Simulation summary

| Crystal | Space group | Case | Method | ΔE_f [eV] |
|---|---|---|---|---|
| tetragonal LaAlGe | I41md | neutral Al-on-Ge antisite (Al_{Ge}), 30 atoms per supercell, pure elements as reference | MACE-MPA-0 (machine-learned potential) | 0.6 |